First-principles data

Crystal & Space group & System & Method & Remark & Result \\
\hline
Ru interstitial in a-Ta75Si25 & - & seeded in the largest open-volume sites and relaxed, site-averaged & r2SCAN & not checked against measurements; a learned potential made the glass & solution energy (against bulk Ru) 0.30 eV \\
cyclo[CH(CH2CH3)CH2CH2CH2CH2] adsorbed on Ru(10-11) & - & - & r²SCAN+rVV10//rev-vdW-DF2 & the same calculation in rev-vdW-DF2 missed its lab check & adsorption energy (negative if bound) -1.12 eV; formation energy (against CH4(g) and H2(g)) 4.15 eV \\
CO⁺ + Ir + 2e⁻ fragmentation channel of gas-phase Ir(CO) under electron ionization & - & - & CCSD(T)//ωB97X-D3(BJ) & not checked against measurements & thermochemical threshold energy at 0 K 16.70 eV \\
hydroxylated α-Al2O3(0001), with 15.3 bridging OH per nm² & - & Cl atom (bonded to B; accepting 2 H bonds from O; one of 3 alike) of intact adsorbed BCl3, coverage 0.73 per nm² & r²SCAN+rVV10 & a bond of the surface opens & bond length Cl-B 1.88 Å; shortest hydrogen-bond length from H to its acceptor (accepted from O) 2.34 Å; height above the adsorbate-free surface's top heavy atom 2.7 Å \\
Si-O bond breaking by OH⁻(aq) in SiO2 modeled as a Si(OH)2F-OSi(OH)3 cluster & - & 1 further explicit water, etchant at 1 mol/L, associative path & ωB97M-V/C-PCM//B3LYP-D4 & this method missed its lab check; with so few waters the separated reactants lie too high, so the etchant seems too reactive & Gibbs energy of the reactant complex relative to the separated reactants (25 °C) -80.8 kJ/mol; Gibbs energy of the first transition state relative to the separated reactants (Si-O forms and H transfer, 25 °C) -37.8 kJ/mol; Gibbs energy of the intermediate relative to the separated reactants (adduct, 25 °C) -81.9 kJ/mol; Gibbs energy of the second transition state relative to the separated reactants (Si-O breaks, 25 °C) -42.6 kJ/mol; Gibbs energy of the product complex relative to the separated reactants (25 °C) -64.7 kJ/mol \\
AlN(0001) with 75% of the surface Al atoms bearing NH2 and 25% bearing NH3 & - & reaction N-H* + MoO2Cl2 → N-MoOCl2(OH)*, simulation cell cross-section 1.00 nm² & optB88-vdW//r²SCAN+rVV10 & not checked against measurements; other bonds change too; the polar slab has an unscreened field & reaction energy (from the separated reactants to the adsorbed products, with the surface annealed) -0.98 eV \\
wurtzite-type Ga0.75Sc0.25N with lutetium substituted on 16.7% of the cation sites & - & fully relaxed Ga28Sc12Lu8N48 supercell, one special quasi-random structure & HSE06 & the same calculation in r2SCAN+rVV10 missed its lab check & optical permittivity perpendicular to c 5.43; optical permittivity along c 5.59 \\
the gas-phase dissociation Sn(allyl)Cl3⁺ (rearranged) → SnCl3 + allyl⁺ & - & - & ωB97M-V//ωB97X-D3(BJ) & not checked against measurements & dissociation energy at 0 K 1.21 eV \\
anti-aligned ZrSe2 bilayer in the AbC AcB registry & - & out-of-plane pressure of 2 GPa, stacking labeled bottom to top, anions in uppercase & rev-vdW-DF2 & not checked against measurements; sensitive to the choice of valence shells & interlayer spacing between the facing atomic planes 2.845 Å \\
SiBr4 in the solid state & - & molecular crystal, space group Pa-3, 8 formula units per primitive cell & rev-vdW-DF2 & - & density 3.497 g/cm³; lattice constant 10.972 Å; lowest optical phonon wavenumber at Γ 24 cm-1 \\
gaseous Mn(CO)⁺ & - & septet, cation of: carbonylmanganese & ωB97X-D3(BJ) & - & zero-point energy 0.176 eV \\
gas-phase reaction NbCl4(NEtMe) → NbCl4 + NEtMe & - & - & a collision-limit estimate on r²SCAN-D4//PBE0-D3(BJ) & not checked against measurements & log10 of an upper bound on the high-pressure rate constant in s⁻¹ (200 °C) -6.7; log10 of an upper bound on the high-pressure rate constant in s⁻¹ (300 °C) -2.1; log10 of an upper bound on the high-pressure rate constant in s⁻¹ (400 °C) 1.1 \\
amorphous InGaZnO4 of low density (5.24 g/cm³) & - & In atom (bonded to 6 O at 2.07 to 2.64 Å), defect-free, quenched sample 3 & r²SCAN with semicore states & such values missed their lab check, which had only other elements; a learned potential made the glass & quadrupole coupling C_Q of ¹¹⁵In 247 MHz \\
LiIr3 & Imm2 & r2SCAN structure, axes a < c < b & HSE06 & - & mean Fermi velocity 7.61 ×10⁵ m/s \\
amorphous Ga-Zn-O with Ga:Zn = 1:2 & - & Zn atom (bonded to 4 O at 1.89 to 2.07 Å), non-defective cell, melt-quench realization 2 & r²SCAN with semicore states & such values missed their lab check; a learned potential made the glass; the sign means little, as η is near 1 & quadrupole coupling C_Q of ⁶⁷Zn 23.1 MHz \\
wurtzite Al0.83Sc0.17N with Gd on 16.7% of the cation sites & - & stress-free, one quasi-random Al32Sc8Gd8N48 cell, uniform polarization reversal through the layered hexagonal structure & LDA & - & spontaneous polarization (half the charge switched along c) 108.7 μC/cm² \\